Calculated properties

formula & symmetry & system & theory & remark & top optical phonon [cm-1] \\
\hline
BiCaO3 & R3, No. 146 & external pressure of 10 GPa & r2SCAN meta-GGA & without LO-TO splitting & 655 \\
GeF4 & I-43m, No. 217 & external pressure of 6 GPa & MACE-MPA-0+D3(BJ) (machine-learned potential) & without LO-TO splitting & 693 \\
Ca2Ti2SnSiO10 & C2 & +0.75% biaxial strain in the (010) plane & rigid-ion Morse (force field) & without LO-TO splitting & 935 \\
SnPd2Ag & P4mm, No. 99 & - & PET-OMat-S (machine-learned potential) & without LO-TO splitting & 178 \\